Calculated properties

## gas-phase reaction SbEt3 → SbEt2 + Et
a collision-limit estimate on ωB97M(2)//PBE0-D3(BJ) results
remark: not checked against measurements
log10 of the upper limit to the high-pressure-limit rate constant (s⁻¹) at 200 °C: -6.5
log10 of the upper limit to the high-pressure-limit rate constant (s⁻¹) at 300 °C: -1.8
log10 of the upper limit to the high-pressure-limit rate constant (s⁻¹) at 400 °C: 1.5